With GGA-PBEsol, we obtain for Cs2NbBr2I4 [C2/m] a formation energy from the elements of -1.26 eV atom⁻¹. With GGA-PBEsol, we obtain for monoclinic Au3Sn2Ge2 [C2/m, no. 12] (remark: doubtful: it relaxed to a cell whose proportions differ from the given one's by over 8%; without LO-TO splitting) a highest optical phonon frequency at Γ of 210 1/cm. Calculations on tetragonal TaNb2CrN2 [P4/nmm, no. 129] with GGA-PBEsol yield a DOS within ~0.4 eV of EF of 0.542 states/eV per atom, a Voigt–Reuss–Hill shear modulus of 124.1 GPa, a Hill-averaged Young's modulus of 325.5 GPa, an elastic modulus C11 of 451.8 GPa, an elastic modulus C12 of 244.4 GPa and an elastic modulus C13 of 188.6 GPa. Calculations on a neutral magnesium antisite on the nickel site in hexagonal Mg5Ni [P-62m, no. 189] (36-atom simulation cell, Ni-rich chemical potentials) with GGA-PBEsol yield a ΔEf of 0.04 eV. Calculations on tetragonal Ta2S [P4/nmm, no. 129] with r2SCAN+D3(BJ) yield a DOS within ~0.2 eV of EF of 0.524 states/eV per atom. Calculations on SnS [I4/m] with HSE06 hybrid DFT yield a cell parameter a of 11.48 Å, a lattice constant c of 3.760 Å, a density of 4.040 g/cm3, a nearest-neighbor distance averaged over all atoms of 2.570 Å and a shortest interatomic distance d_min of 2.570 Å. As measured, SnS (Pnma) has a density of 5.08 g/cm³ (288 to 298 K). With HSE06 hybrid DFT, we obtain for a neutral chromium monovacancy (site 2 of 3) in trigonal Cr3NbTi2N6 [P3m1, no. 156] (48-atom host supercell) a net spin magnetization integrated over the cell of 29 Bohr magnetons and a largest on-site spin moment of 2.622 Bohr magnetons. Calculations on a substitutional vanadium impurity at the zinc site in zinc telluride (doped with 12.5% vanadium) with r2SCAN meta-GGA yield a cell parameter a of 6.138 Å, an average bond length at the dopant site (4 nearest neighbors) of 2.683 Å and a volumetric strain based on volume per atom of 1.217 %. With r2SCAN meta-GGA, we obtain for rhombohedral PtNi2Ge4 [R-3m, no. 166] a cell parameter a of 3.816 Å, a lattice constant c of 25.41 Å, a density of 9.376 g/cm3, a nearest-neighbor distance averaged over all atoms of 2.444 Å and a shortest interatomic distance d_min of 2.378 Å. Calculations on Au substituting for Pt (site 2 of 5) in Pt12GaSn3 [P4/mmm] (1 in 24) with r2SCAN meta-GGA yield a DOS within ~0.4 eV of EF of 0.322 states/eV per atom. With r2SCAN meta-GGA, we obtain for the (110) surface plane of tetragonal ordered Hf0.5Ti1.5Mn [P4/mmm, no. 123] (thickness t = 8.5 Å) a nearest-neighbor distance averaged over all atoms of 2.509 Å, a film thickness (nucleus to nucleus) of 6.497 Å and a shortest interatomic distance d_min of 2.393 Å. Calculations on tetragonal CaMgSb [I4/mmm, no. 139] with PET-OMat-S (machine-learned potential) yield a bulk modulus B0 of 42 GPa. With SevenNet-l3i5+D3(BJ) (machine-learned potential), we obtain for BaSrO4 [Cmmm] a volume of 15.5 Å3/atom. With EV93, we obtain for the (110) surface plane of monoclinic Ca3Pd4Bi2 [C2/m, no. 12] (thickness t = 8.4 Å) a computed energy band gap of 0.00 eV. With HISS, we obtain for the (10-10) surface plane of hexagonal La3CSb [P63/mmc, no. 194] (thickness t = 18.1 Å) a computed energy band gap of 0.00 eV. Calculations on monoclinic Mg3CdZn2Te3S3 [Pm, no. 6] with GGA-PBEsol yield a mean separation ⟨d⟩ between sulfur and its 4 closest neighbors of 2.460 Å and a mean separation ⟨d⟩ between tellurium and its 4 closest neighbors of 2.708 Å.